Calculated properties

At the DFT (PBEsol) level, BaPbTi2O6 (Pmm2) (uniaxial strain ∥ [001]: -2%) shows a longest distance from Pb to its first shell of neighbours of 2.801 Å and a mean transverse strain of 0.430 %.